First-principles data

[HSE06 hybrid DFT] rock-salt CsBr in Fm-3m, (001) surface, 3.6 Å film: valence band maximum below the vacuum level = 6.3 eV [lab value: CsBr (Pm-3m): ionisation energy 7.29 eV (photoelectric threshold)]